Calculated properties

Within HSE06 hybrid DFT, CaNi4Sn2 (#140) is found to have a calculated energy gap of 0.00 eV.
Within vdW-DF-cx+SOC, a (001)-oriented film of Fe3Pt2 (film thickness ~9 Å, {100}-oriented with respect to the parent cubic axes, Mn in place of the outermost Fe) is found to have a calculated energy gap of 0.00 eV.
Within DFT-LDA, a nanosheet of CoTeI (#11) (layer number N = 1) is found to have a calculated energy gap of 0.62 eV.
Within TASK, the (110) surface of Ba2ZnIn (Fm-3m) (14.5 Å film) is found to have a calculated energy gap of 0.00 eV.